DFT results

GFN1-xTB (tight binding) predicts that bulk Janus 3R-MoSSe (ε$_{biax}$ = -2% in the (0001) plane) (remark: doubtful: it relaxed to a cell whose proportions differ from the given one's by over 8%) has an electron effective mass of 1.02 m0.
GGA-PBE gives Pb$_{4}$CdSnTe$_{6}$ (P$\bar{3}$m1) (remark: doubtful) an electron effective mass of 0.13 m0.
GGA-PBE predicts that monoclinic WO$_{3}$ (P2$_{1}$/c) (at a pressure of 2 GPa) (remark: doubtful) has an electron effective mass of 0.52 m0. As measured, WO3 (P21/c) at ambient pressure has an electron mass of 0.9 m_e (298 K, approximate value).
GGA-PBE gives Ge$_{6}$SSe$_{2}$Te$_{3}$ (C2/m) (at a pressure of 1.5 GPa) (remark: doubtful: the gap is so narrow that the bands may be inverted) an electron effective mass of 0.09 m0.
TPSS predicts that ScInN2 (R-3m) has an electron effective mass of 0.69 m0.
GGA-PBEsol predicts that Sc$_{3}$BiO$_{6}$ (R3) (+1.5% strain along [0001], no Poisson relaxation) has an electron effective mass of 1.36 m0.
GGA-PBEsol predicts that Ga$_{2}$AlP$_{3}$ (Cmc2$_{1}$) ((100) plane strained biaxially by +2.4%, remaining dimensions unchanged) has an electron effective mass of 0.34 m0.
LAK predicts that HfGeO4 (R-3m) has an electron effective mass of 0.40 m0.
LDA gives h-BN (P6$_{3}$/mmc) (uniaxial strain ε = +0.75% along [0001]) an electron effective mass of 0.52 m0.
PW91 gives SrCaZr$_{2}$O$_{6}$ (P4/mmm) an electron effective mass of 0.52 m0.
r2SCAN+SOC predicts that wurtzite MgTe (P6$_{3}$mc) ((10$\bar{1}$0) plane strained biaxially by +3%, remaining dimensions unchanged) has an electron effective mass of 0.19 m0.
GGA-PBEsol gives Pb$_{2}$ZrSnO$_{6}$ (Amm2) an electron effective mass of 0.33 m0.